DFT results

one adsorbed Au atom on a (111)-oriented Rh substrate compressed by 3% along both in-plane directions was studied in GGA-PBEsol, where its distance to the nearest Rh atom (at its lowest site) equals 2.64 Å, its height above the clean surface's outermost atom (at its lowest site) equals 2.17 Å, its Bader charge (at its lowest site) equals -0.13 e, its magnitude of its Hirshfeld spin moment (at its lowest site) equals 0.00 μB and its energy in the hcp hollow less that in the fcc hollow equals 0.048 eV.